First-principles data

L12 Ni3Fe (Pm-3m, no. 221), (111) surface plane, 4.0 Å slab
functional: PBEsol
net spin moment: 1.17 μ_B/atom

NbWS3Se (P3m1), Mo substituting for Nb, 1 in 4
functional: PW91
remark: doubtful
near-Fermi-level density of states (DOS, window half-width ≈ 0.4 eV): 0.324 states/eV per atom

In7P5As2 (Cm, no. 8), neutral As antisite on the In site (site 4 of 4), calculated in a cell of 28 atoms
functional: RPBE
calculated widest gap in the density of states around E_F: 0.259 eV
calculated energy separation between the highest filled and lowest empty states: 0.259 eV

SiGe3S4Se4 (P1, no. 1), neutral vacancy on the Ge sublattice (site 1 of 3), calculated in a cell of 36 atoms
functional: LDA
average nearest-neighbor outward relaxation at the defect site: -0.550 angstrom
max. displacement of host atoms: 1.627 angstrom

Mg3ZnO4 (P4/mmm)
functional: r²SCANh
calculated E_g (direct): 5.244 eV

ordered Sb2S0.5Te2.5 (P1, no. 1)
functional: PBE+D3(BJ)
a-axis lattice constant: 4.208 angstrom
unit-cell parameter b: 7.278 angstrom
unit-cell edge length c: 10.19 angstrom

rutile hafnium(IV) oxide, (110) surface plane, 10.4 Å slab
functional: HSE06
E_vac − E_VBM: 7.97 eV

TiMoN2 (P63/mmc, no. 194), neutral Ti antisite on the Mo site, calculated in a cell of 32 atoms
functional: PBEsol
near-Fermi-level density of states (DOS, window half-width ≈ 0.4 eV): 0.550 states/eV per atom